At the r2SCAN+U+rVV10 level, sarcopside-type Ni3(PO4)2 shows a G-modulus of 65 GPa and a Young's modulus E of 164 GPa.

According to r2SCAN+rVV10, Ga2BiP (I-42d) has a G-modulus of 39 GPa and a Young's modulus E of 97 GPa.

According to r2SCAN+rVV10, Ti6N (P-31m) has a G-modulus of 79 GPa and a Young's modulus E of 199 GPa.

According to r2SCAN+U, SnMo7(P2O7)8 (P-1) has a G-modulus of 45 GPa and a Young's modulus E of 109 GPa.

At the r2SCAN+rVV10 level, Ti2AlSi3 (Amm2) shows a G-modulus of 110 GPa and a Young's modulus E of 260 GPa.

According to r2SCAN, gruzdevite (Cu6Hg3Sb4S12) has a G-modulus of 24 GPa and a Young's modulus E of 64 GPa.

At the r2SCAN+U level, Sr4Mg3BeCo4(PO4)8 (P1) shows a G-modulus of 47 GPa and a Young's modulus E of 119 GPa.

According to r2SCAN+rVV10, Bi2GaSe4 (R-3m) has a G-modulus of 17 GPa and a Young's modulus E of 43 GPa.

At the r2SCAN level, Ti2CuGa (P4/mmm) shows a G-modulus of 66 GPa and a Young's modulus E of 169 GPa.

At the PBEsol level, Nb3Ge2 (P4/mbm) shows a G-modulus of 98 GPa and a Young's modulus E of 252 GPa.

According to r2SCAN+rVV10, blue gold (AuIn2) has a G-modulus of 24 GPa and a Young's modulus E of 66 GPa.

At the r2SCAN+rVV10 level, Ge2SbTe4 (C2/m) shows a G-modulus of 17 GPa and a Young's modulus E of 45 GPa.